Calculated properties

## GeSi3 in P-4m2, interstitial Ta, an ordered alloy
r²SCAN with HSE06 band edges results
remark: a lower state may be missing; spin-orbit coupling matters here, and is left out; less sure for a partly filled d or f shell; this method missed its lab check
charge-state transition level (1+/0) referenced to the VBM: 0.51 eV
charge-state transition level (1+/0) under the CBM: 0.42 eV

## Si–O bond cleavage in Si(OH)F2-OSiH3 (SiO2 cluster model) by HF with H3PO4 in aqueous solution, 3 further explicit waters, etchant at 1 mol/L, its parts already together, associative path
ωB97M-V/C-PCM//B3LYP-D4 results
remark: this method missed its lab check
G_rel of the reactant complex (RC) at 25 °C, with the infinitely separated reactants set to zero: 21.1 kJ mol⁻¹
first transition-state free energy with respect to infinitely separated reactants (silicon–fluorine bond formation and hydrogen transfer, 25 °C): 48.3 kJ mol⁻¹
Gibbs free energy at 25 °C of adduct intermediate Int1 referenced to the infinitely separated reactants: 26.7 kJ mol⁻¹
Gibbs free energy of the second intermediate (adduct) relative to the separated reactants at 25 °C: 61.0 kJ mol⁻¹
Gibbs energy ΔG of the post-reactive complex relative to the reactants at infinite separation (25 °C): 27.9 kJ mol⁻¹